DFT results

AlAuOSe (space group Cmme) by rev-vdW-DF2 → theoretical Eg 0.00 eV